First-principles data

| compound | symmetry | case | method | lattice parameter along the a axis [Å] | c lattice constant [Å] | average bond length at the dopant site (14 nearest neighbors) [Å] | relative change in mean atomic volume [%] |
|---|---|---|---|---|---|---|---|
| tetragonal Sc3VRu4 | No. 123 | Nb substituting for Sc (14-fold site), site fraction 1/12 | DFT (r2SCAN) | 3.124 | 12.69 | 2.896 | -0.087 |